Simulation summary

monoclinic Cs3NdCr3O12 (C2/c, monoclinic) by DFT-r2SCAN -> average Bader charge of Cs 0.91 e, average Bader charge of Nd 2.30 e, average Bader charge of Cr 2.17 e, average Bader charge of O -0.96 e
cubic Rb2NaMnBr6 (Fm-3m, cubic) by r2SCAN+U+rVV10 -> average Bader charge of Rb 0.88 e, average Bader charge of Na 0.86 e, average Bader charge of Mn 1.44 e, average Bader charge of Br -0.68 e
orthorhombic Sr2Ga2Sn3 (Cmcm, orthorhombic) by DFT-r2SCAN -> average Bader charge of Sr 1.37 e, average Bader charge of Ga -0.24 e, average Bader charge of Sn -0.75 e
orthorhombic Cr2Pd6Pt (Fmmm, orthorhombic) by DFT-r2SCAN -> average Bader charge of Cr 1.00 e, average Bader charge of Pd -0.24 e, average Bader charge of Pt -0.55 e
orthorhombic MgVB4 (Immm, orthorhombic) by DFT-r2SCAN -> average Bader charge of Mg 1.68 e, average Bader charge of V 1.32 e, average Bader charge of B -0.75 e
tetragonal Tb9Sb5O5 (P4/n, tetragonal) by DFT-r2SCAN -> average Bader charge of Tb 1.80 e, average Bader charge of Sb -1.80 e, average Bader charge of O -1.44 e
monoclinic C4H7N3O (P2_1/c, monoclinic) by r2SCAN+rVV10 -> average Bader charge of C 0.75 e, average Bader charge of H 0.17 e, average Bader charge of O -1.21 e, average Bader charge of N -0.98 e
orthorhombic Mn2Pd7Au3 (Fmmm, orthorhombic) by DFT-r2SCAN -> average Bader charge of Mn 1.03 e, average Bader charge of Pd -0.14 e, average Bader charge of Au -0.36 e
BaAg2Al2 (I4/mmm) by DFT-r2SCAN -> average Bader charge of Ba 1.26 e, average Bader charge of Ag -1.53 e, average Bader charge of Al 0.90 e
C5H5BrClN (Pca21) by r2SCAN+rVV10 -> average Bader charge of C 0.21 e, average Bader charge of H 0.21 e, average Bader charge of N -1.37 e, average Bader charge of Br 0.04 e, average Bader charge of Cl -0.75 e
Cs7Fe2O8 (P21/c) by r2SCAN+U -> average Bader charge of Cs 0.83 e, average Bader charge of Fe 1.77 e, average Bader charge of O -1.17 e
NiSnTeO6 (P-31c) by r2SCAN+U -> average Bader charge of Ni 1.44 e, average Bader charge of Sn 2.57 e, average Bader charge of Te 3.41 e, average Bader charge of O -1.24 e
Sc2ZrRh5B2 (P4/mbm) by DFT-r2SCAN -> average Bader charge of Sc 1.67 e, average Bader charge of Zr 1.60 e, average Bader charge of Rh -0.93 e, average Bader charge of B -0.14 e
Mn2Ti3S8 (C2/m) by DFT-r2SCAN -> average Bader charge of Mn 1.30 e, average Bader charge of Ti 1.86 e, average Bader charge of S -1.02 e
hexagonal Cs3Y2I9 (P6_3/mmc, hexagonal) by r2SCAN+rVV10 -> average Bader charge of Cs 0.86 e, average Bader charge of Y 1.94 e, average Bader charge of I -0.72 e
orthorhombic CrRhPt4 (Fddd, orthorhombic) by DFT-r2SCAN -> average Bader charge of Cr 1.17 e, average Bader charge of Rh 0.11 e, average Bader charge of Pt -0.32 e
tetragonal yttrium oxyfluoride by DFT-r2SCAN -> average Bader charge of Y 2.28 e, average Bader charge of O -1.42 e, average Bader charge of F -0.86 e
orthorhombic BaLaMnS4 (Cmcm, orthorhombic) by DFT-r2SCAN -> average Bader charge of Ba 1.48 e, average Bader charge of La 1.98 e, average Bader charge of Mn 1.33 e, average Bader charge of S -1.20 e
Co2SiO4 (Pnma) by r2SCAN+U -> average Bader charge of Co 1.43 e, average Bader charge of Si 3.30 e, average Bader charge of O -1.54 e
monoclinic NaSr3MoO6 (C2/c, monoclinic) by r2SCAN+U -> average Bader charge of Na 0.86 e, average Bader charge of Sr 1.59 e, average Bader charge of Mo 2.57 e, average Bader charge of O -1.37 e
monoclinic Ac2CdN2Br2 (C2/m, monoclinic) by r2SCAN+rVV10 -> average Bader charge of Cd 0.85 e, average Bader charge of Ac 2.06 e, average Bader charge of N -1.68 e, average Bader charge of Br -0.80 e
cubic Sc6Mg2CO (Fm-3m, cubic) by DFT-r2SCAN -> average Bader charge of Sc 1.08 e, average Bader charge of Mg -1.17 e, average Bader charge of C -2.54 e, average Bader charge of O -1.59 e
rhombohedral Cs3Sc3NpSe8 (R-3m, rhombohedral) by r2SCAN+rVV10 -> average Bader charge of Cs 0.79 e, average Bader charge of Sc 1.82 e, average Bader charge of Np 1.89 e, average Bader charge of Se -1.21 e
orthorhombic InGa2N3 (Cmc2_1, orthorhombic) by DFT-r2SCAN -> average Bader charge of In 1.57 e, average Bader charge of Ga 1.65 e, average Bader charge of N -1.62 e